The etch step *AlBr + HBr(g) → *AlBr-Br + H (on 1 Br) (HBr splitting its H-Br bond; once the site has reacted with 1 HBr) on amorphous-phase Al₂O₃ with a clean, unfunctionalized surface (initial-state d(Al–O) = 1.71, 1.79, 1.82 Å, d(Al–Br) = 2.27 Å, 1.11 nm² surface cell) was studied in r2SCAN+rVV10 (remark: one patch of a glass that a learned potential made; charges from the smooth valence density), where its AIM atomic charge of the reacting Al at the TS geometry equals 2.46 e, its AIM atomic charge of the reacting O at the TS geometry equals -1.64 e, its AIM atomic charge of the reacting Br at the TS geometry equals -0.38 e and its AIM atomic charge of the reacting H at the TS geometry equals 0.26 e.